Calculated properties

Formula & Space group & Case & Method & Remark & Phonon frequency at 50% cumulative lattice thermal conductivity [THz] & Λph at 50% cumulative κph [nm] \\
\hline
diamond-cubic Ge & Fd-3m & H on Ge's site, charge -3, H relaxed off the site, like an interstitial beside a vacancy, no free-carrier scattering, 1e20 defects/cm³, 300 K, relaxation-time approximation & PBEsol (partly with r2SCAN force constants) + T-matrix and Boltzmann transport & the same calculation in r2SCAN missed its lab check on dopants that give free carriers; rough, as its electronic state depends on the k-points; the host's gap nearly or wholly closes in this functional; rough, as an atom is too loosely held to be harmonic; sensitive to a small gap between the defect's levels & 0.89 & 110 \\
wurtzite AlN & P63mc & Er on Al's site, neutral, 1e20 defects/cm³, 300 K, relaxation-time approximation & PBEsol (partly with r2SCAN force constants) + T-matrix and Boltzmann transport & the same calculation in r2SCAN missed its lab check & 7.0 & 44 \\
aluminium arsenide (AlAs) & - & H interstitial, q = +1, defect density 1×10²⁰ cm⁻³, RTA at 300 K, without phonon-carrier scattering & PBEsol (partly with r2SCAN force constants) + T-matrix and Boltzmann transport & the same calculation in r2SCAN missed its lab check on dopants that give free carriers; the defect's scattering is probably a little low; rough, as an atom is too loosely held to be harmonic & 2.9 & 44 \\
4H-carborundum & - & C-site Zn, 4H polytype, hexagonal C site, charge state +1, 3 unpaired electrons, free-carrier scattering neglected, defect concentration 1×10²⁰ cm⁻³, T = 300 K, RTA & PBEsol (partly with r2SCAN force constants) + T-matrix and Boltzmann transport & the same calculation in r2SCAN missed its lab check on dopants that give free carriers; the defect's scattering is probably a little low; leaves out scattering by the defect's spin or reorientation; from a small supercell, whose images affect the defect strongly & 2.6 & 1200 \\
carbon (C) & Fd-3m, no. 227 & substitutional Au dopant, 300 K, defect conc. 1E20/cm3, q = -1, 2 unpaired e⁻, relaxation-time approx., excl. free-carrier scattering & r2SCAN + T-matrix and Boltzmann transport & this method missed its lab check on dopants that give free carriers; leaves out scattering by the defect's spin or reorientation; rough, as its spin state depends on the k-points & 16 & 66 \\
zinc-blende GeSi & - & Ge-site W, ordered structure, neutral defect with 2 unpaired electrons, defect concentration 1×10²⁰ cm⁻³, T = 300 K, RTA & HSE06 (partly with r2SCAN force constants) + T-matrix and Boltzmann transport & the same calculation in r2SCAN missed its lab check; leaves out scattering by the defect's spin or reorientation; from a small supercell, whose images affect the defect strongly; the real, disordered material conducts heat much less well & 1.3 & 660 \\
BN & F-43m & C on B's site, charge -1, C relaxed off the site, no free-carrier scattering, 1e20 defects/cm³, 300 K, relaxation-time approximation & r2SCAN + T-matrix and Boltzmann transport & this method missed its lab check on dopants that give free carriers; the defect's scattering is probably a little low & 7.2 & 480 \\
elemental silicon (Si) & - & Ni interstitial, defect charge q = 0, n_def = 1 × 10^20 cm^-3, T = 300 K, RTA solution & r2SCAN + T-matrix and Boltzmann transport & this method missed its lab check; rough, as an atom is too loosely held to be harmonic & 1.9 & 520 \\